We ran r2SCAN on orthorhombic Co1 La3 (001) (No. 62) (16.2 Å thin film) and found that its surface formation energy is 0.88 J m⁻². When tetragonal Cl4 H1 Na5 (100) (No. 139) (7.8 Å thin film) is calculated with HISS (remark: doubtful: it includes the strain energy of another functional's geometry), the surface formation energy is 0.32 J m⁻².